{"formula": "α-cristobalite SiO2(101) with 4.9 single silanols per nm²", "case": "N atom (in AlClH2N; bonded to 2 H and Al; accepting an H bond from O) of the adsorbed product of the step O-AlCl2* + NH3 → O-AlCl(NH2)* + HCl (earlier: AlCl3 monomer binds at O-H and loses Cl as HCl), coverage 0.61 per nm²", "xc": "PBEsol ΔSCF on r2SCAN+rVV10 geometries", "remark": "its lab check passed, but had no case like this; the product may have lower forms", "core-level N 1s binding energy (from the vacuum level of the adsorbate-free surface, calibrated to one measured line) [eV]": 404.32}
{"formula": "β-Si3N4(0001) (6.0 NH2/nm², 6.0 NH/nm²)", "case": "surface N atom (bonded to 2 H and Si, and to Al of the adsorbate; donating 2 H bonds to N; 0.1 Å below the adsorbate-free surface's top heavy atom) beside intact adsorbed AlCl3, θ = 0.67 nm⁻²", "xc": "PBEsol ΔSCF on r2SCAN+rVV10 geometries", "remark": "its lab check passed, but had no case like this", "core-level N 1s binding energy (from the vacuum level of the adsorbate-free surface, calibrated to one measured line) [eV]": 402.97, "core-level N 1s binding-energy shift (relative to the substrate's own line) [eV]": 2.41}